Simulation summary

[r2SCAN meta-GGA] rhombohedral Mn2Cu4InSn in R-3m, #166: mean atoms-in-molecules (AIM) basin volume for Mn = 12.5 Å^3, mean atoms-in-molecules (AIM) basin volume for Cu = 14.2 Å^3, mean atoms-in-molecules (AIM) basin volume for In = 17.4 Å^3, mean atoms-in-molecules (AIM) basin volume for Sn = 19.2 Å^3
[r2SCAN meta-GGA] orthorhombic SrCaRh2In4 in Amm2, #38: mean atoms-in-molecules (AIM) basin volume for Sr = 18.9 Å^3, mean atoms-in-molecules (AIM) basin volume for Ca = 14.8 Å^3, mean atoms-in-molecules (AIM) basin volume for Rh = 24.7 Å^3, mean atoms-in-molecules (AIM) basin volume for In = 25.4 Å^3
[r2SCAN meta-GGA] monoclinic CaLa5N6 in C2/m, #12: mean atoms-in-molecules (AIM) basin volume for Ca = 13.3 Å^3, mean atoms-in-molecules (AIM) basin volume for La = 19.8 Å^3, mean atoms-in-molecules (AIM) basin volume for N = 17.5 Å^3
[r2SCAN meta-GGA] monoclinic Ba2AlSi in P21/m, #11: mean atoms-in-molecules (AIM) basin volume for Ba = 32.9 Å^3, mean atoms-in-molecules (AIM) basin volume for Al = 31.0 Å^3, mean atoms-in-molecules (AIM) basin volume for Si = 42.5 Å^3
[r2SCAN meta-GGA] rhombohedral Sr3Ca2Al9 in R-3m, #166: mean atoms-in-molecules (AIM) basin volume for Sr = 20.2 Å^3, mean atoms-in-molecules (AIM) basin volume for Ca = 15.7 Å^3, mean atoms-in-molecules (AIM) basin volume for Al = 27.2 Å^3
[r²SCAN+rVV10] triclinic NaC10NF14 in P-1, #2: mean atoms-in-molecules (AIM) basin volume for Na = 8.4 Å^3, mean atoms-in-molecules (AIM) basin volume for C = 6.2 Å^3, mean atoms-in-molecules (AIM) basin volume for N = 12.9 Å^3, mean atoms-in-molecules (AIM) basin volume for F = 14.2 Å^3
[r2SCAN meta-GGA] hexagonal Pd2ZrSb in P63/mmc, #194: mean atoms-in-molecules (AIM) basin volume for Pd = 19.0 Å^3, mean atoms-in-molecules (AIM) basin volume for Zr = 14.6 Å^3, mean atoms-in-molecules (AIM) basin volume for Sb = 22.1 Å^3
[r2SCAN meta-GGA] Y2Pd4Pt2B in I4/mmm: mean atoms-in-molecules (AIM) basin volume for Y = 13.3 Å^3, mean atoms-in-molecules (AIM) basin volume for Pd = 17.8 Å^3, mean atoms-in-molecules (AIM) basin volume for Pt = 20.9 Å^3, mean atoms-in-molecules (AIM) basin volume for B = 6.2 Å^3
[r2SCAN meta-GGA] monoclinic Co6BP in C2, #5: mean atoms-in-molecules (AIM) basin volume for Co = 9.9 Å^3, mean atoms-in-molecules (AIM) basin volume for B = 7.9 Å^3, mean atoms-in-molecules (AIM) basin volume for P = 12.0 Å^3
[r2SCAN meta-GGA] Ca2PdPt4Sb3 in P-4m2: mean atoms-in-molecules (AIM) basin volume for Ca = 14.4 Å^3, mean atoms-in-molecules (AIM) basin volume for Pd = 19.5 Å^3, mean atoms-in-molecules (AIM) basin volume for Pt = 24.9 Å^3, mean atoms-in-molecules (AIM) basin volume for Sb = 22.1 Å^3
[r2SCAN meta-GGA] orthorhombic Y4GaSbN in Cmcm, #63: mean atoms-in-molecules (AIM) basin volume for Y = 17.2 Å^3, mean atoms-in-molecules (AIM) basin volume for Ga = 40.6 Å^3, mean atoms-in-molecules (AIM) basin volume for Sb = 43.5 Å^3, mean atoms-in-molecules (AIM) basin volume for N = 15.3 Å^3
[r2SCAN meta-GGA] orthorhombic Hf3Zn2Ga2 in Immm, #71: mean atoms-in-molecules (AIM) basin volume for Hf = 16.5 Å^3, mean atoms-in-molecules (AIM) basin volume for Zn = 16.6 Å^3, mean atoms-in-molecules (AIM) basin volume for Ga = 19.8 Å^3
[r²SCAN+rVV10] orthorhombic Cs2Ag2TiSe4 in C222, #21: mean atoms-in-molecules (AIM) basin volume for Cs = 36.8 Å^3, mean atoms-in-molecules (AIM) basin volume for Ag = 23.0 Å^3, mean atoms-in-molecules (AIM) basin volume for Ti = 10.7 Å^3, mean atoms-in-molecules (AIM) basin volume for Se = 35.0 Å^3
[r2SCAN meta-GGA] tetragonal Ti2CuAl in P4/mmm, #123: mean atoms-in-molecules (AIM) basin volume for Ti = 12.0 Å^3, mean atoms-in-molecules (AIM) basin volume for Cu = 17.4 Å^3, mean atoms-in-molecules (AIM) basin volume for Al = 19.1 Å^3
[r2SCAN meta-GGA] orthorhombic Cr3AlB4 in Pmmm, #47: mean atoms-in-molecules (AIM) basin volume for Cr = 9.8 Å^3, mean atoms-in-molecules (AIM) basin volume for Al = 7.0 Å^3, mean atoms-in-molecules (AIM) basin volume for B = 8.3 Å^3
[r2SCAN meta-GGA] monoclinic Rb2Ca2Si3O9 in Pc, #7: mean atoms-in-molecules (AIM) basin volume for Rb = 27.0 Å^3, mean atoms-in-molecules (AIM) basin volume for Ca = 12.9 Å^3, mean atoms-in-molecules (AIM) basin volume for Si = 2.9 Å^3, mean atoms-in-molecules (AIM) basin volume for O = 18.4 Å^3
[r²SCAN+rVV10] monoclinic Ba2HfTe4 in P21/m, #11: mean atoms-in-molecules (AIM) basin volume for Ba = 29.8 Å^3, mean atoms-in-molecules (AIM) basin volume for Hf = 17.4 Å^3, mean atoms-in-molecules (AIM) basin volume for Te = 50.1 Å^3
[r2SCAN meta-GGA] Ca2LaRhO6 in P21/c: mean atoms-in-molecules (AIM) basin volume for Ca = 12.1 Å^3, mean atoms-in-molecules (AIM) basin volume for La = 18.2 Å^3, mean atoms-in-molecules (AIM) basin volume for Rh = 10.2 Å^3, mean atoms-in-molecules (AIM) basin volume for O = 13.9 Å^3
[r2SCAN meta-GGA] La2PdRhO6 in C2/m: mean atoms-in-molecules (AIM) basin volume for La = 18.0 Å^3, mean atoms-in-molecules (AIM) basin volume for Pd = 15.7 Å^3, mean atoms-in-molecules (AIM) basin volume for Rh = 11.2 Å^3, mean atoms-in-molecules (AIM) basin volume for O = 11.8 Å^3
[r²SCAN+U] cubic AgCu3Mn4O12 in Im-3, #204: mean atoms-in-molecules (AIM) basin volume for Ag = 13.6 Å^3, mean atoms-in-molecules (AIM) basin volume for Cu = 8.9 Å^3, mean atoms-in-molecules (AIM) basin volume for Mn = 6.6 Å^3, mean atoms-in-molecules (AIM) basin volume for O = 10.1 Å^3
[r2SCAN meta-GGA] orthorhombic Sc6Ru5Cu in Immm, #71: mean atoms-in-molecules (AIM) basin volume for Sc = 10.2 Å^3, mean atoms-in-molecules (AIM) basin volume for Ru = 23.2 Å^3, mean atoms-in-molecules (AIM) basin volume for Cu = 19.0 Å^3
[r2SCAN meta-GGA] V3WMo4 in P4/mmm: mean atoms-in-molecules (AIM) basin volume for V = 10.7 Å^3, mean atoms-in-molecules (AIM) basin volume for W = 17.1 Å^3, mean atoms-in-molecules (AIM) basin volume for Mo = 17.1 Å^3
[r2SCAN meta-GGA] hexagonal RhIr2Zn3Ga3 in P-62m, #189: mean atoms-in-molecules (AIM) basin volume for Rh = 17.9 Å^3, mean atoms-in-molecules (AIM) basin volume for Ir = 20.0 Å^3, mean atoms-in-molecules (AIM) basin volume for Zn = 11.5 Å^3, mean atoms-in-molecules (AIM) basin volume for Ga = 12.6 Å^3
[r2SCAN meta-GGA] monoclinic CsNH2SO3 in P21/c, #14: mean atoms-in-molecules (AIM) basin volume for Cs = 36.1 Å^3, mean atoms-in-molecules (AIM) basin volume for N = 17.2 Å^3, mean atoms-in-molecules (AIM) basin volume for H = 3.1 Å^3, mean atoms-in-molecules (AIM) basin volume for S = 4.0 Å^3, mean atoms-in-molecules (AIM) basin volume for O = 18.0 Å^3
[r2SCAN meta-GGA] monoclinic Ca8Ir2Ga in C2/m, #12: mean atoms-in-molecules (AIM) basin volume for Ca = 18.4 Å^3, mean atoms-in-molecules (AIM) basin volume for Ir = 56.8 Å^3, mean atoms-in-molecules (AIM) basin volume for Ga = 61.8 Å^3
[r2SCAN meta-GGA] GaTaF6 in Fm-3m: mean atoms-in-molecules (AIM) basin volume for Ga = 24.3 Å^3, mean atoms-in-molecules (AIM) basin volume for Ta = 8.7 Å^3, mean atoms-in-molecules (AIM) basin volume for F = 17.2 Å^3
[r2SCAN meta-GGA] cubic ScNiCuAl in F-43m, #216: mean atoms-in-molecules (AIM) basin volume for Sc = 10.0 Å^3, mean atoms-in-molecules (AIM) basin volume for Ni = 18.5 Å^3, mean atoms-in-molecules (AIM) basin volume for Cu = 17.3 Å^3, mean atoms-in-molecules (AIM) basin volume for Al = 10.6 Å^3
[r2SCAN meta-GGA] CeZr2N4 in R-3m: mean atoms-in-molecules (AIM) basin volume for Ce = 15.9 Å^3, mean atoms-in-molecules (AIM) basin volume for Zr = 11.2 Å^3, mean atoms-in-molecules (AIM) basin volume for N = 13.5 Å^3
[r²SCAN+rVV10] hexagonal CrVSe4 in P-6m2, #187: mean atoms-in-molecules (AIM) basin volume for Cr = 10.2 Å^3, mean atoms-in-molecules (AIM) basin volume for V = 9.8 Å^3, mean atoms-in-molecules (AIM) basin volume for Se = 25.6 Å^3
[r2SCAN meta-GGA] trigonal YGaGe in P3m1, #156: mean atoms-in-molecules (AIM) basin volume for Y = 16.6 Å^3, mean atoms-in-molecules (AIM) basin volume for Ga = 20.9 Å^3, mean atoms-in-molecules (AIM) basin volume for Ge = 25.5 Å^3
[r2SCAN meta-GGA] tetragonal Ca2ScInO in P4/mmm, #123: mean atoms-in-molecules (AIM) basin volume for Ca = 13.8 Å^3, mean atoms-in-molecules (AIM) basin volume for Sc = 14.9 Å^3, mean atoms-in-molecules (AIM) basin volume for In = 46.6 Å^3, mean atoms-in-molecules (AIM) basin volume for O = 14.8 Å^3
[r²SCAN+U] CuIn2GeO6 in P1: mean atoms-in-molecules (AIM) basin volume for Cu = 9.3 Å^3, mean atoms-in-molecules (AIM) basin volume for In = 11.9 Å^3, mean atoms-in-molecules (AIM) basin volume for Ge = 6.3 Å^3, mean atoms-in-molecules (AIM) basin volume for O = 12.0 Å^3